Computed values

[PBEsol on HSE06 geometries] diamond cubic silicon (#227), interstitial N next to interstitial O, charge 0, spin 1/2, about Cs symmetry, nucleus: Si with 1 N at 1.75 Å and 3 Si at 2.32 to 2.42 Å, 2.72 Å from the atom with the most spin (remark: this charge is never the stable one): net spin on the atom (in its Voronoi cell) = 0.027 electrons
[r2SCAN on HSE06 geometries] monoclinic hafnia, interstitial B, charge 0, spin 1/2, about C1 symmetry, nucleus: Hf with 7 O at 2.06 to 2.36 Å and 1 B at 2.39 Å, 2.39 Å from the atom with the most spin (remark: this charge is never the stable one): net spin on the atom (in its Voronoi cell) = -0.018 electrons
[PBEsol on HSE06 geometries] 4H-silicon carbide (#186), substitutional B on the C site next to interstitial O, 4H polytype, charge +2, spin 1/2, on the quasi-cubic site of C, about Cs symmetry, nucleus: Si with 4 C at 1.88 to 1.90 Å, 2.91 Å from the atom with the most spin: net spin on the atom (in its Voronoi cell) = 0.008 electrons
[HSE] α-quartz SiO2 (P3221), Zr on Si's site next to interstitial H, charge 0, spin 1/2, about C1 symmetry, nucleus: Si with 4 O at 1.61 to 1.67 Å, 3.14 Å from the atom with the most spin (remark: this charge is never the stable one): net spin on the atom (in its Voronoi cell) = 0.077 electrons, net s spin on the atom (in its PAW sphere) = 0.001 electrons, net p spin on the atom (in its PAW sphere) = 0.008 electrons, net d spin on the atom (in its PAW sphere) = 0.009 electrons
[r2SCAN on HSE06 geometries] β-Si3N4 (P63/m), interstitial Ta, charge +1, spin 1, about S6 symmetry, nucleus: Si with 4 N at 1.72 to 1.76 Å, 3.48 Å from the atom with the most spin, mean of 6 alike: net spin on the atom (in its Voronoi cell) = 0.005 electrons
[DD-PBE0 on HSE06 geometries] sinoite (disilicon dinitride oxide), substitutional C on the N site next to interstitial H, charge -1, spin 1/2, about C1 symmetry, nucleus: Si with 1 O at 1.63 Å, 2 N at 1.73 to 1.75 Å and 1 C at 1.77 Å, 2.65 Å from the atom with the most spin (remark: this charge is never the stable one): net spin on the atom (in its Voronoi cell) = 0.027 electrons